Calculated properties

According to r2SCAN on r2SCAN+rVV10 geometries, a slab model of the monoclinic HfO2 (011) surface (P21/c, free-standing, 8 cation layers) (-3% in-plane biaxial strain, unpassivated) (remark: not checked against measurements) has a surface energy (mean of both faces, relative to the equally strained crystal) of 1.7 J/m2, an energy relative to the bulk monoclinic (P21/c) phase without strain of 558.1 meV per cation, an energy of the equally strained crystal that it was cut from relative to the bulk monoclinic (P21/c) phase without strain of 85.3 meV per cation and a magnitude of the difference between its faces' vacuum levels of 0.00 eV.